DFT (r2SCAN) run on Hf3NiIr2ZnGa2 in Amm2, No. 38 finished: zinc 3d occupation number per atom = 9.9, centre of gravity of the occupied Zn 3d states with respect to the Fermi energy = -7.18 eV, gallium 4s occupation number per atom = 1.1, centre of gravity of the occupied Ga 4s states with respect to the Fermi energy = -6.99 eV, gallium 4p occupation number per atom = 2.5, centre of gravity of the occupied Ga 4p states with respect to the Fermi energy = -3.29 eV
DFT (r2SCAN) run on HgAsP in P1, No. 1 finished: mercury 5d occupation number per atom = 9.9, occupied Hg 5d band center relative to the valence band maximum = -6.82 eV, arsenic 4s occupation number per atom = 1.8, occupied As 4s band center relative to the valence band maximum = -10.69 eV, arsenic 4p occupation number per atom = 3.4, occupied As 4p band center relative to the valence band maximum = -3.49 eV
DFT (r2SCAN) run on Au3In2Ge in Cmc2_1, No. 36 finished: germanium 4s occupation number per atom = 1.7, centre of gravity of the occupied Ge 4s states with respect to the Fermi energy = -8.25 eV, germanium 4p occupation number per atom = 2.7, centre of gravity of the occupied Ge 4p states with respect to the Fermi energy = -3.83 eV
DFT (r2SCAN) run on CeMnAl2 in Cmcm, No. 63 finished: aluminum 3p occupation number per atom = 2.1, centre of gravity of the occupied Al 3p states with respect to the Fermi energy = -2.83 eV
r²SCAN+rVV10 run on CsGdZnSe3 in Cmcm finished: cesium 5p occupation number per atom = 6.0, occupied Cs 5p band center relative to the valence band maximum = -7.86 eV, gadolinium 5d occupation number per atom = 1.9, gadolinium 4f occupation number per atom = 7.1, occupied Gd 4f band center relative to the valence band maximum = -4.33 eV, zinc 3d occupation number per atom = 10
DFT (r2SCAN) run on ScNiPdSn in F-43m, No. 216 finished: scandium 3d occupation number per atom = 1.9, centre of gravity of the occupied Sc 3d states with respect to the Fermi energy = -2.57 eV, nickel 3d occupation number per atom = 9.0, centre of gravity of the occupied Ni 3d states with respect to the Fermi energy = -1.71 eV, palladium 4d occupation number per atom = 9.3, centre of gravity of the occupied Pd 4d states with respect to the Fermi energy = -3.78 eV
DFT (r2SCAN) run on ZrAu in P4/nmm finished: zirconium 4d occupation number per atom = 3.1, centre of gravity of the occupied Zr 4d states with respect to the Fermi energy = -1.92 eV, gold 5d occupation number per atom = 9.6, centre of gravity of the occupied Au 5d states with respect to the Fermi energy = -5.15 eV
DFT (r2SCAN) run on BaCa2Cu2Ge2 in R-3m, No. 166 finished: barium 5p occupation number per atom = 6.0, centre of gravity of the occupied Ba 5p states with respect to the Fermi energy = -13.80 eV, copper 3d occupation number per atom = 9.8, centre of gravity of the occupied Cu 3d states with respect to the Fermi energy = -2.83 eV, germanium 4s occupation number per atom = 1.7, centre of gravity of the occupied Ge 4s states with respect to the Fermi energy = -8.24 eV